Simulation summary

Crystal; Space group; System; Method; Remark; Result
CH2CHCO adsorbed on Ni(111); -; -; rev-vdW-DF2; this method missed its lab check; formation energy (against CH4(g), H2O(g) and H2(g)) 3.26 eV
Ge; -; Ga-S pair (Ga_Ge–S_Ge), net spin 1 μB at charge 0 and 0 μB at charge -1; DD-r2SCAN; "it has rearranged away from the named sites; one vibration describes it poorly; from an extrapolated curve; such barriers missed their lab check, and real ones can be far lower"; classical capture barrier from the configuration-coordinate curves (hole capture at charge -1) 0.01 eV
H/Ru(0001) (1 ML, fcc hollow); -; "C atom (in C10H31N5Ta, which has no bond to the surface; bonded to 3 H and N; one of 10 alike) of reacted Ta(NMe2)5 (turned into C10H31N5Ta (with H from the slab, with no bond to the surface)), coverage 0.99 per nm²"; RPBE ΔSCF on r2SCAN+rVV10 geometries; "not checked against measurements; other products may be lower; the hole is probably overscreened in this small cell; a charge-transfer final state, so the main line may lie higher"; core-level C 1s binding-energy shift (relative to C bonded to 3 H and N in gaseous Ta(NMe2)5, after adding the adsorbate-free surface's work function) 0.83 eV
HCOOH* to HCO* + OH* conversion on an acac-precovered Rh(111) surface (1.3 acac per nm²); -; 1.57 nm² cell, acac: acetylacetonate; optB88-vdW//rev-vdW-DF2; "the same calculation in rev-vdW-DF2 missed its lab check on clean surfaces' barriers; the barrier may be too high, as the path starts above the reactants' lowest state; any barrier to entering the layer is left out"; energy of the transition state relative to the gas-phase reactant -0.32 eV
hydroxylated α-cristobalite SiO2(101) (single silanols, 4.9 OH/nm²); -; "surface O atom (bonded to H and Si, and to Hf of the adsorbate; level with the adsorbate-free surface's top heavy atom) beside the adsorbed product of the step O-Hf(OEt)3* → O-HfH(OEt)2* + MeCH=O (earlier: Hf(OEt)4 monomer binds at O-H and loses OEt as EtOH), coverage 0.61 per nm²"; r2SCAN+rVV10; the product may have lower forms; "bond length O-H 0.97 Å; bond length O-Si 1.66 Å; bond length O-Hf (to the adsorbate) 2.39 Å"
hydroxylated (0001)-oriented wurtzite ZnO surface with 5.6 × 10¹⁴ bridging OH/cm²; -; "band of the bend of OH bonded to three Zn (the higher in wavenumber of 2 such; 4 modes per cell) at the reacting site before the step O-H* + HfCl4 → O-HfCl3* + HCl, 1.1 nm² cell"; PBEsol; "such values missed their lab check in r2SCAN+rVV10; the slab has an unscreened polarization field"; harmonic wavenumber (intensity-weighted mean) 579 cm-1
aqueous conversion of [As(PO4)(OH)2]²⁻ (trigonal pyramidal, singlet, ligand bound by 1 phosphoryl O) to [AsO(HPO4)(OH)]²⁻ (trigonal pyramidal, singlet, ligand bound by 1 phosphoryl O, protonated at phosphoryl O); -; "balanced by liquid water; ligand, in any protonation state: phosphate"; PBE0-D3(BJ)/SMD//B3LYP-D4 with no outer waters; not checked against measurements; standard Gibbs energy change at 25 °C 9.3 kJ/mol
Mg at the Σ5 (001) twist grain boundary in fcc Ir; -; one solute atom per 0.74 nm²; r2SCAN; only its sign was checked against measurements; "Rice-Wang change in the work of separation per solute atom (negative if embrittling) (solute left where the cleavage finds it) -0.41 eV; change in the work of separation per area (solute left where the cleavage finds it) -0.09 J/m²"
amorphous In-Ga-Zn oxide (In:Ga:Zn = 1:1:2); -; nearest metal to an H on metal at an O vacancy holding two H (charge +2); r2SCAN ΔSCF; "not checked against measurements; a learned potential made the glass; without the cell's charged background, about 0.2 eV higher per unit of positive charge; some sites include a lasting rearrangement of the glass"; "core-level Zn 2p binding-energy shift (relative to its element's mean in the defect-free film, mean over 6 sites where that is Zn) 0.41 eV; core-level Zn 2p binding-energy shift (relative to its element's mean in the defect-free film, lowest of 6 sites where that is Zn) 0.01 eV; core-level Zn 2p binding-energy shift (relative to its element's mean in the defect-free film, highest of 6 sites where that is Zn) 0.59 eV"
β-Si3N4(0001) with 6.0 OH and 6.0 NH per nm²; -; ordered monolayer of the silanetriol C7H10O3Si (O-H* + R-Si(OH)3 → O-Si(OH)2R* + H2O, R = benzyl), 4 molecules per nm², 2 per cell; optB88-vdW on rev-vdW-DF2 geometries; "this kind of calculation missed its lab check; such changes were mostly too negative; the silanes aren't cross-linked"; change in work function on coating (the step in the vacuum level, with no band bending) -1.19 eV
hafnon (HfSiO4); -; Ti-vacancy pair (Ti_Hf–V_O), charge +2, atom: O with 2 Si at 1.65 to 1.76 Å and 1 Hf at 2.29 Å, 4.2 Å from the defect; HSE06 ΔSCF on r2SCAN geometries; such values missed their lab check; core-level O 1s binding-energy shift (relative to the perfect crystal) 1.74 eV
amorphous In-Ga oxide (In:Ga = 1:5); -; "In atom (bonded to 6 O; 3.57 Å from the defect) at interstitial H (charge -1; as H on metal; nearest metals Ga at 1.5 Å, Ga at 2.7 Å, Ga at 2.8 Å, Ga at 2.9 Å and Ga at 3.1 Å)"; r2SCAN; "such values missed their lab check, which had only other elements; a learned potential made the glass; usually not the lowest form at this charge"; "quadrupole coupling C_Q of ¹¹⁵In 278 MHz; field-gradient asymmetry η 0.70"
surface reaction (CH3)3CNH2_ads → (CH3)3CNH_ads + H_ads on Mo(110) with 5.3 × 10¹⁴ cm⁻² of preadsorbed Br; -; 1.12 nm² cell; harmonic transition-state theory on optB88-vdW//rev-vdW-DF2; "the same calculation in rev-vdW-DF2 missed its lab check on clean surfaces' barriers; the layer rearranges into a higher form than its reference, and a lower one may exist; may be too fast, as any rise to the separated fragments isn't counted"; "log10 of the forward rate constant in s⁻¹ (200 °C) 3.4; log10 of the forward rate constant in s⁻¹ (300 °C) 5.1; log10 of the forward rate constant in s⁻¹ (400 °C) 6.4"
H_i in a-In-Si-Zn-O (In:Si:Zn = 3:1:2); -; 145-atom sample no. 3; HISS + transition-state theory with r2SCAN prefactors; "a learned potential made the glass; the activation energy is too high, to judge by measurements on In-Ga-Zn oxides"; "log10 of the defect's diffusivity in cm²/s (charge +1, at 100 °C) -17.3; log10 of the defect's diffusivity in cm²/s (charge +1, at 200 °C) -14.1; log10 of the defect's diffusivity in cm²/s (charge +1, at 300 °C) -12.0; log10 of the defect's diffusivity in cm²/s (charge +1, at 400 °C) -10.5"
hexagonal La2O3; -; Ni dopant on a La site, net spin 2 μB at charge -1 and 1 μB at charge -2, in a metastable form at charge -1; HSE06; "it has rearranged away from the named sites; the host also self-traps holes; such barriers missed their lab check, and real ones can be far lower"; "classical capture barrier from the configuration-coordinate curves (hole capture at charge -2) 1.06 eV; Marcus capture barrier (hole capture at charge -2) 0.92 eV"
reaction Al(CH2CHCH2)(N(CH3)2)2* → Al(CH2CHCH2)(N(CH3)2)* + N(CH3)2* on Al-terminated Ni2Al3(10-11); -; -; rev-vdW-DF2; this method missed its lab check; "activation barrier from the adsorbed reactant 0.66 eV; energy of the transition state relative to the gas-phase reactant -2.77 eV"
bilayer of PtSSe (Se-Pt-S from the bottom) on GaS with its upper layer shifted 5/12 of the cell's long diagonal from AbbA AcB stacking; -; sites lettered from the bottom, anions in capitals, strained to a common lattice, AbbA BaC is at 1/3; r2SCAN+rVV10; not checked against measurements; "energy relative to AbbA BaC stacking 8.07 meV per unit cell; interlayer spacing between the facing atomic planes 3.287 Å; electrostatic potential step (vacuum above minus below) -800.3 mV"
reaction ZrCpCl3* → Zr(cyclo[CCHCHCHCH])Cl3* + H* on Si-terminated ZrSi2(021) (axes c < a < b); -; -; r2SCAN+rVV10//rev-vdW-DF2; this method puts whole depositions too far uphill; reaction energy (each species adsorbed separately) -0.38 eV
Ag substituting for W in amorphous Ni55W45; -; mean over sites; r2SCAN; "this method missed its lab check; a learned potential made the glass; only 1 site gave a value; sites were chosen for an easy hop of the host's atom"; activation energy of the vacancy hop relative to W's own (barrier difference less binding) -1.01 eV
4H-SiC; P6_3mc; Mg-vacancy pair (Mg_Si–V_C), 4H polytype, charge -2, Cs symmetry, local vibrational mode: the highest of 3, mostly of atoms other than the defect's Mg, in a phonon gap; r2SCAN; its lab check passed, but had no case like this; harmonic wavenumber 700 cm-1
amorphous Ga-Zn oxide (Ga:Zn = 1:2); -; "Ga atom (bonded to 4 O; 3.57 Å from the defect) at interstitial H (charge -1; as a hydroxyl; nearest metals Zn at 2.3 Å, Zn at 2.4 Å, Zn at 2.4 Å, Zn at 2.7 Å and Ga at 2.9 Å)"; LAK on r2SCAN geometries; "such values missed their lab check; a learned potential made the glass; it may ionize in a larger cell; metals trap two of the electrons, and in HSE06 such forms are almost never as stable as charge +1; includes a lasting rearrangement of the glass"; quadrupole coupling C_Q of ⁷¹Ga 8.3 MHz
near-interface H interstitial at Si3N4 on GaN(1-100); -; 3.4 Å into the amorphous Si3N4 from interface 2, bonded to 1 N at charge +1, bonded to 1 Si at charge -1; HSE06; "one site in one model; one charge is only metastable; the H stays a proton, with its electrons on the stack's own atoms; not converged with the cell's size; this method missed its lab check"; "transition level above valence band of GaN (+1/0) 4.60 eV; transition level below conduction band of GaN (+1/0) -1.39 eV; transition level above valence band of amorphous Si3N4 (+1/0) 3.64 eV; transition level below conduction band of amorphous Si3N4 (+1/0) 0.80 eV"
a single Sb adatom at an A step (with a square microfacet) of Co(0001); -; -; transition-state theory on r2SCAN+rVV10 with RPBE's prefactor; "this method missed its lab check on barriers; only a scale, as the barrier is under 3 kT"; "rate per path of hopping on the terrace (25 °C) 1.8e+11 s⁻¹; rate per path of hopping on the terrace (100 °C) 2.6e+11 s⁻¹; rate per path of hopping on the terrace (250 °C) 4.1e+11 s⁻¹; rate per path of hopping on the terrace (400 °C) 5.2e+11 s⁻¹"
clean GaN(10-10), strained by +1.5% in its plane; -; "reaction NH3(g) → NH2* + H* (dissociative adsorption; NH2 goes to the Ga atom and H to the N atom) at two bonded surface atoms (bare Ga and bare N), 1.35 nm² cell"; ωB97M-V//r2SCAN+rVV10; not checked against measurements; "adsorption energy before reaction (negative if bound) -1.57 eV; reaction energy (from the separated reactants to the product) -2.00 eV"
gaseous ZnEt2(AsH3); -; name: (arsine)diethylzinc; CCSD(T)//ωB97X-D3(BJ); not checked against measurements; "vertical ionization energy 8.36 eV; adiabatic ionization energy 7.64 eV"
anatase TiO2:Zn,F (1 Zn replacing Ti, 2 F replacing O, 16-formula-unit cell); -; lowest arrangement found, stress-free, space group P-4m2, the ideal anatase cell's axes a ≤ b; r2SCAN+rVV10; this method missed its lab check; "soft-mode frequency along a 242 cm-1; soft-mode frequency along b 242 cm-1; soft-mode frequency along c 336 cm-1; soft-mode share of the ionic permittivity along a 0.45; soft-mode share of the ionic permittivity along b 0.45; soft-mode share of the ionic permittivity along c 0.62"
zinc-blende GaAs; F-43m; vacancy of As next to interstitial H, net spin 1 μB at charge +1 and 0 μB at charge 0; DD-r2SCAN; "one charge is never the lowest (negative U); one vibration describes it poorly; such values missed their lab check"; "effective phonon energy (charge +1, along the +1/0 configuration coordinate) 10 meV; Huang Rhys factor (charge 0, from the geometry of charge +1) 52; effective phonon energy (charge 0, along the +1/0 configuration coordinate) 15 meV; emission width at 0 K (electron capture at charge +1) 0.11 eV"
hydroxylated α-Al2O3(0001), with 15.3 bridging OH per nm²; -; gain peak (mostly the C-C stretch of CH2 bonded to C and Ru) in the infrared difference spectrum (after less before, reacting groups only, field normal to the surface, 20 cm-1 line width) of the step Ru(dmbd)(CO)3 → Ru(dmbd)(CO)2* + CO (dmbd = 2,3-dimethylbutadiene), 1.4 nm² cell; r2SCAN+rVV10; "such values missed their lab check in r2SCAN+rVV10; the product may have lower forms"; harmonic wavenumber 1279 cm-1
an adatom of Cl on the Se face on free-standing monolayer WSSe (Janus 2H); -; -; rev-vdW-DF2; "its spin or shape changed in this method; not checked against measurements"; formation energy when neutral (from Cl2 gas) 0.26 eV
O vacancy in the near-interface region of the SiO2/4H-SiC stack with polar interfaces, model 3; -; 0.6 Å into the amorphous SiO2 from interface 1, the Si face, (0001), of 4H-SiC against SiO2, total charge 0, reaction: Si-Si + H2 → Si-H + H-Si; HISS; "one path at one site in one model; not checked against measurements"; "forward barrier 2.80 eV; reverse barrier 1.55 eV; reaction energy (final less initial state) 1.25 eV"
Ge-doped 2H-MoSe2 (P63/mmc) with 2.08% of Se sites substituted (6.7×10²⁰ cm⁻³); -; bulk layered crystal, periodic array of neutral dopants, at the undoped r2SCAN+rVV10 lattice, no spin-orbit coupling; r2SCAN on r2SCAN+rVV10 geometries; not checked against measurements; "energy of the conduction valley at 0.25 of the way from K to H relative to the band edge (undoped host) 0.179 eV; change on doping in the energy of the conduction valley at 0.25 of the way from K to H relative to the band edge -0.003 eV; depth of the valence valley at K below the valence band edge (undoped host) 0.322 eV"
bare (001) facet of the β polymorph of Mo2N; -; ordered monolayer of the thiol C4H10S (R-SH → RS* + ½ H2, R = butyl), 3.69 molecules per nm², 2 per cell; rev-vdW-DF2; "this kind of calculation missed its lab check; r2SCAN+rVV10's magnetism here may be an artefact; such changes were mostly too negative"; change in work function on coating -1.39 eV